Computed values

r²SCAN+rVV10 predicts that Te0.51Sb0.18Se0.17Ge0.14 glass (remark: a learned potential made the glass) has a specific mass of 5.43 g/cm^3.

r²SCAN+rVV10 gives Zr0.83W0.17O2.17 glass (remark: a learned potential made the glass; this method failed its lab check; its conductivities tend to be low) an Allen–Feldman thermal conductivity κAF at T = 100 K of 0.441 W/mK, an Allen–Feldman thermal conductivity κAF at T = 150 K of 0.621 W/mK, an Allen–Feldman thermal conductivity κAF at T = 200 K of 0.750 W/mK, an Allen–Feldman thermal conductivity κAF at T = 250 K of 0.842 W/mK, an Allen–Feldman thermal conductivity κAF at T = 400 K of 0.989 W/mK and an Allen–Feldman thermal conductivity κAF at T = 500 K of 1.04 W/mK.